Simulation summary

compound & space group & case & experiment & method & remark & result \\
\hline
TaNbWMo & P4mm & (110) surface, 6.8 Å film & - & DFT (PBEsol) & - & WF 4.76 eV \\
AlB2-type ScB2 & P6/mmm & - & - & DFT (LDA) & - & electronic density of states near the Fermi level (within about 0.4 eV) 0.295 states/eV per atom \\
K4InBr5 & I4/m & Se substituting for Br (next to 2 In and 4 K), 1 in 20 & - & r²SCAN+D4 & - & computed largest gap near E$_F$ 2.550 eV; computed electronic gap between occupied and empty levels 0.000 eV \\
Cs4Zn3CdAs4 & I-42m & - & - & DFT (LDA) & doubtful: it includes the strain energy of another functional's geometry & formation energy per atom -0.44 eV per atom \\
BTO & C2/m & - & BaTiO3 (perovskite, P4mm): density = 6 g/cm³ (approximate) & hybrid DFT (HSE06) & - & lattice parameter a 14.08 Å; b 3.837 Å; c lattice constant 6.688 Å; crystal density 4.689 g/cm3; average nearest-neighbor distance 1.991 Å; interaxial angle β in the conventional cell 113.9 ° \\
Bi2SeO6 & Ccce & (110) surface, 5.3 Å film & - & SCAN+rVV10 & doubtful: it includes the strain energy of another functional's geometry & surface energy 0.43 J/m^2 \\
YbBr2 & Pnnm & (010) surface, 13.5 Å film & - & hybrid DFT (HSE06) & - & surface energy 0.23 J/m^2 \\
MoPd$_{12}$(001) slab & Im$\bar{3}$ & 11.0 Å film & - & DFT (PBEsol) & - & electronic density of states near the Fermi level (within about 0.2 eV) 1.152 states/eV per atom \\